[AM05] Ga4Al3As7 [R3], neutral Al interstitial, 42-atom cell, from the pure elements (remark: doubtful: it includes the strain energy of another functional's geometry): formation energy = 2.9 eV
[r²SCAN+SOC] Zr2Cu2GeSiP2 [P-4m2], neutral antisite Ge on the Si sublattice, relative to the pure elements, supercell of 32 atoms (remark: doubtful: it includes the strain energy of another functional's geometry): formation energy = 0.1 eV
[GGA-PBEsol] MgPb3Sn2Te6 [P-1], neutral missing Te atom (next to 3 Pb and 3 Sn), relative to the pure elements, supercell of 36 atoms: formation energy = 2.1 eV
[r²SCAN+rVV10] Ba2NiP [R3m], neutral missing Ba atom (site 2 of 2), relative to the pure elements, supercell of 28 atoms: formation energy = 2.0 eV
[GGA-PBEsol] Ti10ZnSb5 [C2], neutral missing Sb atom (next to 10 Ti), relative to the pure elements, supercell of 32 atoms: formation energy = 4.1 eV
[rVV10] V3O7 [Pmmn], neutral V vacancy (8-fold site), 40-atom cell, O-rich: formation energy = -0.1 eV
[HSE] PtCu2Al [C2/m], neutral antisite Cu on the Pt sublattice, relative to the pure elements, supercell of 36 atoms (remark: doubtful: it includes the strain energy of another functional's geometry): formation energy = 1.5 eV
[r²SCAN+SOC] Sc5Sb4Se [Immm], neutral antisite Se on the Sb sublattice (site 2 of 2), relative to the pure elements, supercell of 30 atoms (remark: doubtful: it includes the strain energy of another functional's geometry): formation energy = -1.3 eV
[vdW-DF-C09] Ge4SSe3 [Pc], neutral antisite Se on the S sublattice, relative to the pure elements, supercell of 32 atoms (remark: doubtful: it includes the strain energy of another functional's geometry): formation energy = 0.4 eV
[r²SCAN] CsNaMg2Sb2 [P4mm], neutral missing Sb atom (site 2 of 2), relative to the pure elements, supercell of 24 atoms: formation energy = 3.4 eV
[PET-MAD-S 1.6 (machine-learned potential)] Zr8N2O [C2/m], neutral Zr vacancy (12-fold site), 33-atom cell, from the pure elements: formation energy = 2.6 eV
[MACE-MPA-0 (machine-learned potential)] Fe3CoPd2Ni6 [Pm], neutral Ni-on-Pd antisite (next to 2 Co, 4 Fe, 4 Ni and 2 Pd), 24-atom cell, from the pure elements: formation energy = -0.1 eV
[r²SCAN] Cd2SnS2Se [P3m1], neutral missing Sn atom, relative to the pure elements, supercell of 24 atoms (remark: doubtful): formation energy = 0.8 eV
[GGA-PBEsol] PdSeO3, neutral antisite Pd on the Se sublattice in a sheet, relative to the pure elements, supercell of 40 atoms: formation energy = 3.0 eV
[TM] Sc5CO5 [C2/m], neutral Sc self-interstitial, relative to the pure elements, supercell of 33 atoms (remark: doubtful: it includes the strain energy of another functional's geometry): formation energy = -0.9 eV
[rev-vdW-DF2] Pd4Cu5 [Immm], neutral missing Pd atom, 27-atom supercell, Cu-rich conditions (remark: doubtful: it includes the strain energy of another functional's geometry): formation energy = 1.1 eV
[vdW-DF-C09] Sn2Pt2S7Te [Cm], neutral Sn-on-Pt antisite, 24-atom cell, from the pure elements (remark: doubtful: it includes the strain energy of another functional's geometry): formation energy = -0.1 eV
[PET-OMat-S (machine-learned potential)] Sr2AuZn3 [Fmmm], neutral Au interstitial, 36-atom cell, from the pure elements: formation energy = 0.0 eV
[rVV10] TiSn2PtSe8 [P2/m], neutral Se vacancy (next to 1 Sn and 2 Ti), 24-atom cell, from the pure elements: formation energy = 1.1 eV
[GGA-PBEsol] WIrRh2 [Amm2], neutral antisite Rh on the W sublattice (site 1 of 2), relative to the pure elements, supercell of 32 atoms: formation energy = 1.6 eV
[HSE] Ga4PAs3 [P3m1], neutral P-on-Ga antisite (site 7 of 8), 48-atom cell, from the pure elements (remark: doubtful: it includes the strain energy of another functional's geometry): formation energy = 3.0 eV
[SevenNet-l3i5 (machine-learned potential)] Ti2CN [P-1], neutral antisite N on the C sublattice (site 1 of 2), relative to the pure elements, supercell of 24 atoms: formation energy = -1.7 eV
[r²SCAN] Y2Pd3CuGa4 [P-4m2], neutral Ga vacancy (site 1 of 3), 30-atom cell, from the pure elements: formation energy = 1.4 eV
[optPBE-vdW] GaAl6BN8 [F-43m], neutral missing N atom (next to 3 Al and 1 Ga), relative to the pure elements, supercell of 32 atoms (remark: doubtful: it includes the strain energy of another functional's geometry): formation energy = 4.9 eV